Simulation summary

When Se substituting for S (site 2 of 8) in ZrTi2SnS8 (P3m1) (1 in 24) is calculated with rVV10, the substitution energy E_sub is 0.65 eV. We ran GGA-PBEsol on a Mo-on-Fe substitution in Mn3Fe2Ge3 (P63/mcm) (1 in every 8 substituted) and found that its substitution energy E_sub is 0.72 eV. We ran PET-OMAD-S (machine-learned potential) on La substituting for Ba in Ba2AuSb (P4/mmm) (1 in 16) and found that its substitution energy E_sub is -0.44 eV. When a Pb-on-Hf substitution in HfSe (I41md) (1 in every 18 substituted) is calculated with GGA-PBEsol, the substitution energy E_sub is 3.73 eV. When a Pb-on-Si substitution (site 8 of 10) in SnGeSi10 (Pmm2) (1 in every 20 substituted) is calculated with GGA-PBEsol, the substitution energy E_sub is 1.07 eV. When a Pb-on-In substitution in Hf6FeIn2 (P-62m) (1 in every 6 substituted) is calculated with GGA-PBEsol (remark: doubtful), the substitution energy E_sub is 0.01 eV. We ran GGA-PBEsol on a Sn-on-In substitution in InGaAl2O6 (R-3) (1 in every 4 substituted) and found that its substitution energy E_sub is 1.54 eV. When a S-on-B substitution in AlB2-type VB2 (1 in every 16 substituted) is calculated with WC (remark: doubtful: it includes the strain energy of another functional's geometry), the substitution energy E_sub is 5.29 eV. We ran SevenNet-0 (machine-learned potential) on a Fe-on-Ir substitution in Cs2IrClBr5 (I4mm) (1 in every 4 substituted) and found that its substitution energy E_sub is -0.22 eV. When a Te-on-Zn substitution in ilmenite-type ZnGeO3 (1 in every 8 substituted) is calculated with PET-MAD-S 1.6 (machine-learned potential), the substitution energy E_sub is 6.22 eV. We ran r²SCAN on Rh substituting for Pd in MoSi2-type Ti2Pd (I4/mmm) (1 in 9) and found that its substitution energy E_sub is -0.52 eV. When Au substituting for Pd in Hf4IrPd (P4/mcc) (1 in 4) is calculated with GGA-PBEsol, the substitution energy E_sub is 0.28 eV. We ran GGA-PBEsol on an As-on-Ga substitution in Mo2Ga2C (P63/mmc) (1 in every 16 substituted) (remark: doubtful) and found that its substitution energy E_sub is -0.07 eV. We ran r²SCAN on a Sb-on-Te substitution (site 1 of 3) in MgHg2Te3 (Cc) (1 in every 18 substituted) and found that its substitution energy E_sub is 1.43 eV. When a Sn-on-Sb substitution in SrBeSbH (P3m1) (1 in every 9 substituted) is calculated with SCAN (remark: doubtful: it includes the strain energy of another functional's geometry), the substitution energy E_sub is 1.66 eV. We ran SOGGA on La substituting for Nb in rock-salt NbC (Fm-3m) (1 in 27) (remark: doubtful: it includes the strain energy of another functional's geometry) and found that its substitution energy E_sub is 4.05 eV. We ran r2SCAN+D3(BJ)-ATM on Ga substituting for In (next to 3 As and 1 P) in In2Al4P3As3 (P3m1) (1 in 8) and found that its substitution energy E_sub is -0.40 eV. When an O-on-Cl substitution in Fr2AgInCl6 (Fm-3m) (1 in every 24 substituted) is calculated with GGA-PBEsol, the substitution energy E_sub is 2.08 eV. When a Ni-on-Mn substitution in orthorhombic MnAl6 (1 in every 4 substituted) is calculated with MACE-MPA-0 (machine-learned potential), the substitution energy E_sub is 0.00 eV. When Ni substituting for Pt (7-fold site) in Nb4Pt5Sn5 (P1) (1 in 10) is calculated with HSE (remark: doubtful: it includes the strain energy of another functional's geometry), the substitution energy E_sub is 1.11 eV. When a Ba-on-Ca substitution in Ca2Ni4InSb3 (C222) (1 in every 6 substituted) is calculated with AM05 (remark: doubtful: it includes the strain energy of another functional's geometry), the substitution energy E_sub is 0.12 eV. When a Bi-on-Sn substitution in SrSnGe (P3m1) (1 in every 9 substituted) is calculated with HSE (remark: doubtful: it includes the strain energy of another functional's geometry), the substitution energy E_sub is 0.82 eV. We ran r²SCAN on a Nb-on-Ta substitution in TaVO5 (Pnma) (1 in every 4 substituted) and found that its substitution energy E_sub is 0.68 eV. We ran HSE on a Cd-on-Ga substitution (site 1 of 2) in MgScGa6 (P4/mmm) (1 in every 24 substituted) (remark: doubtful: it includes the strain energy of another functional's geometry) and found that its substitution energy E_sub is 0.26 eV.